[GW (G0W0 from r²SCAN)] ordered Zn0.5Cd0.5GeN2 (space group Pc): calculated E_gap = 2.73 eV
[EV93] ScSbS3 (space group P21/m), sheet, 1 layer: calculated E_gap = 1.06 eV
[HISS] Tl2Cu2SnSe4 (110) surface (space group Fmm2), 4.0 Å thick film: calculated E_gap = 2.00 eV
[HISS] RbK2NbO4 (100) surface (space group I-42m), 8.9 Å thick film: calculated E_gap = 4.52 eV
[LDA] PbSnSSe (010) surface (space group Cm), 12.6 Å thick film: calculated E_gap = 1.05 eV
[HSE12s] PtPd4 (space group I4/m), (110) surface, 4.3 Å film: calculated E_gap = 0.00 eV
[optB88-vdW] MgSc5Ir4 (110) surface (space group P4/mmm), 8.9 Å thick film: calculated E_gap = 0.00 eV
[HSE] galena (PbS): calculated E_gap = 0.86 eV; vs experiment: band gap 0.42 eV (NaCl type, 300 K, direct)
[LDA] CoPt3 (space group P4/mmm), (110) surface, 7.7 Å film: calculated E_gap = 0.00 eV
[HSE] RhAs (space group Pnma), (100) surface, 11.2 Å film: calculated E_gap = 0.00 eV; vs experiment: bulk RhAs (B31, Pnma): band gap 0 eV (a metal, no gap)
[r²SCAN+rVV10] Ca3N2 (space group C2/m): calculated E_gap = 1.92 eV; vs experiment: Ca3N2 (α, anti-bixbyite, Ia-3): band gap 1.55 eV
[r²SCAN] CsAgRuBr5Cl (space group P1) (remark: doubtful: the cells may be in different spin or electronic states, so their differences needn't come from the stated change): calculated E_gap = 0.19 eV
[HSE] NbCoGe (space group Pnma), (010) surface, 3.7 Å film: calculated E_gap = 0.00 eV
[HSE03] trirutile Cr2TeO6 (001) surface, 9.1 Å thick film (remark: doubtful: the cell's symmetry or starting geometry may have kept it from a lower structure): calculated E_gap = 2.65 eV
[HISS] Ge8Sn4SeSTe10 (space group Cm) (remark: doubtful: the cells may differ in a second way, such as a distortion that only some of them made, so their differences needn't come from the stated change): calculated E_gap = 0.54 eV
[HSE12s] CsO (space group Cmce): calculated E_gap = 3.32 eV
[HSE06+D3] ordered W0.5Mo0.5S1.5Se0.5 (space group Pmc21): calculated E_gap = 1.58 eV
[r²SCAN+rVV10] Sc5SbTe4 (space group I4/m): calculated E_gap = 0.00 eV
[vdW-DF3-opt1] Pt2Ag3 (space group P42/m): calculated E_gap = 0.00 eV
[TASK] Cs2Ga2As2O, (110)-oriented film, thickness: approx. 8 Å, indexing: ordered cell, substitution: Rb for outermost Cs: calculated E_gap = 2.51 eV
[HSE] NbIr (space group Pmma), (100) surface, 6.8 Å film: calculated E_gap = 0.00 eV; vs experiment: bulk NbIr (phase not stated): band gap 0 eV (a metal, no gap)
[HISS] SnPtGe (space group F-43m): calculated E_gap = 0.00 eV
[GGA-PBEsol] SrTeF6 (010) surface (space group C2/m), 9.5 Å thick film: calculated E_gap = 3.08 eV
[GGA-PBEsol] ZnSeF (100) surface (space group C2), 6.8 Å thick film: calculated E_gap = 0.83 eV